surface-hydroxylated m-HfO2(-111) (2.3 OH_t and 2.3 OH_br per nm²), surface Hf atom (bonded to 6 O and H, and to C of the adsorbate; 1.8 Å below the adsorbate-free surface's top heavy atom) beside intact adsorbed AlMe2(OiPr), coverage 0.76 per nm² by r²SCAN on r²SCAN+rVV10 geometries → Bader charge on Hf in the ground state 2.64 e, Bader charge on Hf in the core-hole state, including the charge of the hole 2.76 e